Simulation summary

## monoclinic β polymorph of Ga₂O₃ (C2/m) with O-site I doping (site fraction 5.56%, dopant density 3.2×10²¹/cm³), periodic array of neutral dopants, site beside 3 Ga (1 of them tetrahedral), at the undoped r2SCAN lattice
r²SCAN results
remark: not checked against measurements
spin-orbit-induced change in the band-filling energy E_F − E_c of the undoped host at equivalent rigid-band electron doping: 0.000 eV

## Mo-substituted ZnO (P63mc, Zn-site dopant fraction 6.25%, dopant concentration 2.6×10²¹ cm⁻³), periodic array of neutral dopants, at the undoped r2SCAN lattice, site symmetry m
r²SCAN results
remark: not checked against measurements; another form is close in energy, and other methods may prefer it
spin-orbit-induced change in the band-filling energy E_F − E_c of the undoped host at equivalent rigid-band electron doping: 0.000 eV

## fluorine-doped TiO₂ in the anatase (I41/amd) structure (F on 3.12% of O sites, 1.8×10²¹ F atoms per cm³), neutral dopants in a periodic supercell, undoped r2SCAN lattice parameters
r²SCAN results
remark: not checked against measurements
spin-orbit-induced change in the band-filling energy E_F − E_c of the undoped host at equivalent rigid-band electron doping: 0.000 eV

## F-43m ZnSe host with gallium incorporated at 1.56% of the zinc lattice positions (3.4×10²⁰ cm⁻³), neutral dopants in a periodic supercell, undoped r2SCAN lattice parameters
r²SCAN results
remark: not checked against measurements
spin-orbit-induced change in the band-filling energy E_F − E_c of the undoped host at equivalent rigid-band electron doping: 0.003 eV

## InN (P63mc) with Te on 1.39% of the N sites (4.5×10²⁰ cm⁻³), periodic array of neutral dopants, at the undoped r2SCAN lattice
r²SCAN results
remark: not checked against measurements
spin-orbit-induced change in the band-filling energy E_F − E_c of the undoped host at equivalent rigid-band electron doping: -0.003 eV

## zinc-doped GaAlAs₂ (P-4m2) containing 3.4×10²⁰ cm⁻³ of substitutional Zn_Al (3.12% of that sublattice), chemically ordered alloy, periodic neutral impurities, r2SCAN lattice of the undoped host
r²SCAN results
remark: not checked against measurements
SOC correction to E_V − E_F in a rigid-band model of the pristine host at equal hole density: 0.074 eV

## F-43m GaSb host with sulfur incorporated at 3.12% of the antimony lattice positions (5.5×10²⁰ cm⁻³), periodically arranged neutral dopants, cell fixed to the undoped r2SCAN+rVV10 one
r²SCAN results
remark: not checked against measurements
spin-orbit-induced change in the band-filling energy E_F − E_c of the undoped host at equivalent rigid-band electron doping: -0.003 eV